Q: What does PET-OMat-S (machine-learned potential) give for orthorhombic W2MoSi6 (No. 21) (-1.2% (010) biaxial strain) (remark: without LO-TO splitting)?
A: The top optical phonon is 433 cm⁻¹.

Q: What does PET-MAD-S 1.6 (machine-learned potential) give for orthorhombic ZnSnPAs (No. 24) (remark: without LO-TO splitting)?
A: The top optical phonon is 320 cm⁻¹.

Q: What does MACE-MPA-0 (machine-learned potential) give for orthorhombic InGa2Sb3 (No. 20) (remark: without LO-TO splitting)?
A: The top optical phonon is 200 cm⁻¹.

Task: estimate the PBEsol result for tetragonal Ge4Si (No. 119) (remark: without LO-TO splitting).
Answer: top optical phonon 394 cm⁻¹